Simulation summary

Zr4CoP [P4/mcc, #124] (double counting: fixed, kelvin: 600) was studied in PBEsol+DMFT at 600 K with a fixed double counting, paramagnetic, where its charge gap of the paramagnetic DMFT solution equals 0.0 eV, its m*/m_DFT from DMFT equals 1.0, its DMFT Sommerfeld coefficient C_el/T per formula unit equals 13.5 mJ/(mol K²), its largest long-time local moment (z component, paramagnetic DMFT) equals 0.1 Bohr magnetons and its largest unscreened (instantaneous) local moment along one axis within DMFT equals 1.45 Bohr magnetons.
Within r2SCAN+rVV10, Li3CuSi [P-6m2] is found to have an enthalpy of formation of -0.1 eV atom⁻¹.
Within r²SCAN, CaZn(SCN)4 [C2] (remark: without LO-TO splitting) is found to have a top zone-centre optical mode of 2210 cm⁻¹.
Cs2CaGeCl6 [Fm-3m, #225] was studied in r2SCAN+rVV10, where its crystal density equals 3.26 g cm⁻³, its energy relative to the most stable decomposition products equals 30 meV atom⁻¹ and its atomisation energy per atom equals 3.69 eV atom⁻¹.
LiV2ReO9 [P2] was studied in r²SCAN, where its magnetic moment per atom equals 0.0 μB/atom.
Within r²SCAN, B2 ScRh [Pm-3m, #221] is found to have a crystal density of 7.42 g cm⁻³, an atomisation energy per atom of 5.81 eV atom⁻¹ and a total density of states (TDOS) at E_F of 0.272 per eV per atom.
Within r2SCAN+rVV10, Zn7O6Cl2 [P-4m2, #115] is found to have an electron density-of-states effective mass of 0.32 mₑ, a lightest principal electron mass of 0.28 mₑ, a largest principal value of the conduction-band effective mass tensor of 0.52 mₑ, a CB to CB+1 separation ΔE at the CBM k-point of 1.06 eV, a density of states effective mass of holes m_dh of 6.52 mₑ and a lowest hole effective mass in any crystal direction of 1.10 mₑ.
Ge2ON2 [Cmc21] was studied in HSE, where its calculated bandgap equals 4.4 eV.
Within r²SCAN, Sr2Zr(CN2)4 [Pmna] is found to have an average volume per atom of 17 Å³/atom.
Within phonons alone in r2SCAN, at 300 K, Th2AsS [P4/mmm, #123] is found to have an electron MFP at 300 K from r²SCAN of 7.6 nm.
Within r²SCAN, Pb2O3 [R-3, #148] is found to have a magnetic moment per atom of 0.0 μB/atom.
Within r2SCAN, of the electrons alone, at long wavelengths, NaLiI2 [Pmn2_1, #31] is found to have a refractive index of 1.690 and a birefringence of 0.049.